Simulation summary

amorphous SiO2 surface with 4.1 OH groups per square nanometer, reaction (O)2GaMe* + H2O → (O)2Ga(OH)* + CH4 (co-reactant's ligand exchange; following O-H* + GaMe3 → O-GaMe2* + CH4 and then O-H* + O-GaMe2* → (O)2GaMe* + CH4; the grafted Ga is bonded to two O of the surface), 1.45 nm² cell
functional: HSE06-D3(BJ)//r2SCAN+rVV10
remark: not checked against measurements; one patch of a glass that a learned potential made
reactant adsorption energy (negative if bound): -1.00 eV
E(separated products) − E(separated reactants): -0.47 eV
net energy change for adsorption plus surface reaction, starting from separated reactants and excluding product desorption: -0.63 eV
E_des of the gas-phase product: 0.16 eV